When Na$_3$Mg$_2$SbS$_6$ [C2/m] is calculated with r²SCAN+rVV10, the elongation of the equilibrium shape is 1.04, the flatness of the equilibrium shape is 1.02, the share of the equilibrium shape on its main form of face is 57 %, the mean surface energy of the equilibrium shape is 0.51 J/m², the formation energy of a 5 nm particle is -1.124 eV per atom and the sphericity of the equilibrium shape is 0.839. When CuIn$_2$Se$_3$Br [Cm] is calculated with r2SCAN, the volume is 28.1 Å³/atom.